We ran DFT-LDA on (Sr, Ta) co-doped monoclinic ZrO2 (P21/c) with 3.12% Sr and 6.25% Ta on the cation sites (unstressed, disorder represented by a single Zr29Ta2SrO64 quasirandom cell) and found that its mean static dielectric constant at fixed strain is 20.1, its minimum principal static dielectric constant (clamped, constant strain) is 16.1, its median principal value of the static relative permittivity tensor, constant strain is 21.1 and its largest principal static dielectric constant at fixed strain is 23.0.

We ran r2SCAN+rVV10 on the reaction Sc(HCOO)* + 2 F* → Sc vacancy + ScF2(HCOO)(g) at a top Sc atom (originally bonded to 5 F) on ScF3(100) slab at its fivefold-coordinated site (surface unit cell of 1.62 nm²) (remark: not checked against measurements; the vacancy's form may be peculiar to r2SCAN+rVV10) and found that its desorption energy of the etching product is 5.78 eV.